Calculations on W2VS4Se2 [P3m1] (spin polarisation off) with rev-vdW-DF2 yield a density of states N(E) averaged over approximately EF ± 0.4 eV of 0.283 states/eV per atom and an energy relative to the solution obtained from ferromagnetic initial spins of 29.75 meV per V atom.

With GW (G0W0 from HSE06), we obtain for SnS3 [P21/m] (under 1.5 GPa) a calculated Eg of 0.79 eV.

With LAK, we obtain for Sr6TaSe8 [Fm-3m] a calculated Eg of 0.00 eV.

With PET-MAD-S 1.6 (machine-learned potential), we obtain for Hg3Cd3SSe5 [P3m1] a single-crystal elastic constant C44 of 12.96 GPa, a Poisson's ratio νH in the Hill approximation of 0.356, a longitudinal acoustic velocity (polycrystalline average) of 3.240 km/s, a polycrystalline shear wave velocity of 1.531 km/s and a Debye temperature derived from elastic moduli of 167.5 K.

Calculations on Mn6CoNi [P-6m2] with rev-vdW-DF2 (remark: doubtful: it includes the strain energy of another functional's geometry) yield a formation energy per atom of -0.02 eV/atom.

With EAM (force field), we obtain for Fe2Co2Cu5Au3 [Cm] an average volume per atom of 13.0 A^3/atom.

Calculations on ordered Mg0.25Zn0.75Se [Cc] with PBEsol yield an average volume per atom of 23.3 A^3/atom.

With PBEsol, we obtain for AgCoI4 [C2] an average Co-site bond length (4 nearest neighbors) of 2.478 Å.

With r2SCAN+rVV10, we obtain for Li4H16Sb3PC4O12 [P1] a me* of 0.63 mₑ.

Calculations on Fe5Al3 [Im-3m] (+2% biaxial strain in the (001) plane, other dimensions held) with PET-OMat-S (machine-learned potential) yield an E(ε) − E(0) of 7.680 meV per atom and a ⟨σ∥⟩ (tension positive) of 4.865 GPa.

With PBEsol+DMFT, we obtain for PdNi2 [P-3m1] (+0.75% biaxial strain in the (0001) plane) a maximum PM-phase persistent d-shell moment of 0.508 Bohr magnetons, a largest instantaneous d-shell moment m_inst of 1.053 Bohr magnetons and a quasiparticle mass enhancement factor m*/mb of 2.867.

Calculations on CSe2 [P42/mnm] (under 3 GPa) with HSE06+D3 (remark: doubtful) yield a directionally averaged hole effective mass (harmonic mean) of 0.541 mₑ.

With PET-MAD-S 1.6 (machine-learned potential), we obtain for Cs4K2SbP [P-6m2] a B0 of 12 GPa.

With MACE-MPA-0 (machine-learned potential), we obtain for Fe6C3N2 [R-3m] (remark: doubtful: it relaxed to a cell whose proportions differ from the given one's by over 8%; without LO-TO splitting) a highest Γ-point phonon frequency of 494 cm⁻¹.

Calculations on VPdSi [Pnma] with PBEsol+SOC yield a density of states N(E) averaged over approximately EF ± 0.4 eV of 0.850 states/eV per atom, a largest on-site spin moment of 0.481 Bohr magnetons and a maximum on-site orbital magnetic moment (absolute value) of 0.003 Bohr magnetons.

With rVV10, we obtain for C4H5N3O2 [P1] (+3% uniaxial strain along [100], other dimensions held) a calculated minimum direct band gap of 2.074 eV.